DFT results

According to SOGGA11, Ba4Mg2PtAuSn4 in Imm2 has a ΔHf of -0.74 eV/atom.